Calculated properties

Q: What does r2SCAN+rVV10 give for Ge3F8 [P21/c]?
A: The F_vib(50 K) is 51 meV/atom, the F_vib(100 K) is 49 meV/atom, the F_vib(200 K) is 35 meV/atom, the F_vib(298 K) is 13 meV/atom, the F_vib(600 K) is -93 meV/atom and the F_vib(1000 K) is -292 meV/atom.